First-principles data

amorphous HfO2 with 6.7 OH per nm², reaction CHO2* + H2O → HCOOH + OH* at a full inhibitor layer of HCOOH (bound by HCOOH + OH* → CHO2* + H2O; 6.7 per nm²), 1.19 nm² cell by r2SCAN+rVV10 (remark: this method missed its lab check on layers' densities and losses; a higher saddle may lie on the way; an unconfirmed saddle; one patch of a glass that a learned potential made) -> activation barrier (from the adsorbed state) 1.19 eV, transition-state energy (relative to the separated reactants) 0.40 eV